DFT results

With scalar-relativistic LDA, we obtain for an isolated pair of neutral Li and Sr atoms (lowest electronic state found, classical scattering by the repulsive part of the potential, by centre-of-mass energy) (remark: not checked against measurements) a momentum-transfer cross section (at 100 eV) of 2.12 Å², a momentum-transfer cross section (at 300 eV) of 1.03 Å², a momentum-transfer cross section (at 1000 eV) of 0.419 Å² and a momentum-transfer cross section (at 3000 eV) of 0.152 Å².
With r2SCAN+rVV10, we obtain for Mo(110), with half a layer of O in threefold hollows (2×1), after adsorbing 7.2 Cl per nm² (1.12 nm² cell) (remark: a rebuilt layer, which a real surface needn't reach) a mean Bader charge before the modification (surface Mo bonded to 1 Cl of the added atoms) of 0.49 e, a mean Bader charge after the modification (surface Mo bonded to 1 Cl of the added atoms) of 0.81 e, a mean length of the intact back bonds to Mo, O before the modification (surface Mo bonded to 1 Cl of the added atoms) of 2.602 Å and a mean length of the intact back bonds to Mo, O after the modification (surface Mo bonded to 1 Cl of the added atoms) of 2.620 Å.
With r2SCAN+rVV10, we obtain for Hf₀.₅Zr₀.₅O₂:(Al,F) in the polar Pca2₁ phase, 3.12% cation-site Al and 1.56% anion-site F (unstressed, a single quasi-random Zr₁₆Hf₁₅AlO₆₃F supercell, uniform P reversal in which polar and spacer layers trade places) (remark: another path to the same state is lower) a volume per cation site (at the transition state) of 35.51 Å³ and a calculated band gap (at the transition state) of 5.1 eV.
Calculations on a free-standing wurtzite (P6_3mc) AlN(101̄0) slab with 7 cation layers (pristine surface) with r2SCAN on r2SCAN+rVV10 geometries (remark: not checked against measurements) yield a surface energy (mean of both faces) of 2.4 J/m², an energy relative to the bulk wurtzite (P63mc) phase of 336.4 meV per cation and a magnitude of the difference between its faces' vacuum levels of 0.00 eV.